Calculations on MgZnSSe (space group P3m1) with DFT-LDA (remark: doubtful: it includes the strain energy of another functional's geometry) yield a formation energy per atom of -1.0 eV atom⁻¹.

With DFT (PBE), we obtain for the (100) surface of FeSeS (space group Pmn21) (3.5 Å film) (remark: doubtful: it includes the strain energy of another functional's geometry) a specific surface energy of 0.7 J m⁻².